Calculated properties

| crystal | space group | system | theory | result |
|---|---|---|---|---|
| Ti8CN3 | C222 | at 12 GPa | GGA-PBEsol | a 5.751 Å; cell parameter along the b axis 8.563 Å; c 5.752 Å; density 5.123 g/cm³; mean nearest-neighbour (NN) spacing 2.017 Å; minimum distance from C to its nearest neighbors 2.031 Å |
| Mg2HgZnSe4 | Cm | - | GGA-PBEsol | a 15.44 Å; cell parameter along the b axis 4.184 Å; c 7.217 Å; density 5.062 g/cm³; mean nearest-neighbour (NN) spacing 2.519 Å; lattice parameter β (conventional cell) 117.5 degrees |
| La2ScAlO6 | P4/mmm | at 3 GPa | GGA-PBEsol | a 3.907 Å; c 7.688 Å; density 6.308 g/cm³; mean nearest-neighbour (NN) spacing 2.059 Å; minimum distance from La to its nearest neighbors 2.699 Å; longest La–X distance (X = first-shell neighbor) 2.782 Å |
| Au4In7Sb | Amm2 | at 4 GPa | GGA-PBEsol | a 4.569 Å; cell parameter along the b axis 9.147 Å; c 12.88 Å; density 10.57 g/cm³; mean nearest-neighbour (NN) spacing 2.776 Å; minimum distance from Sb to its nearest neighbors 2.803 Å |
| PbCaTi2O6 | P4/mmm | at 4.5 GPa | GGA-PBEsol | a 3.849 Å; c 7.708 Å; density 6.382 g/cm³; mean nearest-neighbour (NN) spacing 2.072 Å; minimum distance from Ti to its nearest neighbors 1.889 Å; longest Ti–X distance (X = first-shell neighbor) 1.965 Å |
| TaPt2Te6 | C2/m | at 3 GPa | r2SCAN+D3(BJ) | a 20.37 Å; cell parameter along the b axis 3.911 Å; c 5.666 Å; density 9.835 g/cm³; mean nearest-neighbour (NN) spacing 2.699 Å; minimum distance from Ta to its nearest neighbors 2.748 Å |
| WMo2S4TeSe | - | 2D slab | GGA-PBEsol | a 3.226 Å; cell parameter along the b axis 16.62 Å; mean nearest-neighbour (NN) spacing 2.435 Å; thickness between the outermost atoms 3.700 Å |
| Zr3Si3N8 | C2 | at 4 GPa | r²SCAN | a 9.234 Å; cell parameter along the b axis 7.337 Å; c 6.643 Å; density 4.790 g/cm³; mean nearest-neighbour (NN) spacing 1.791 Å; minimum distance from N to its nearest neighbors 1.693 Å |
| LaCo2As4 | Fddd | - | GGA-PBE | a 5.601 Å; cell parameter along the b axis 9.513 Å; c 21.08 Å |
| HfWTi2O8 | Pmm2 | -1.5% biaxial strain in the (001) plane | GGA-PBEsol | a 3.901 Å; cell parameter along the b axis 6.285 Å; c 8.430 Å; density 4.709 g/cm³; mean nearest-neighbour (NN) spacing 1.882 Å; minimum distance from Ti to its nearest neighbors 1.780 Å |
| Ga2AlInO6 | R3 | at 6 GPa | GGA-PBEsol | a 5.030 Å; c 13.42 Å; density 6.394 g/cm³; mean nearest-neighbour (NN) spacing 1.916 Å; minimum distance from In to its nearest neighbors 2.064 Å; longest In–X distance (X = first-shell neighbor) 2.270 Å |
| K2FeSn2O6 | C2221 | - | PBE+U | a 6.956 Å; cell parameter along the b axis 10.93 Å; c 11.40 Å |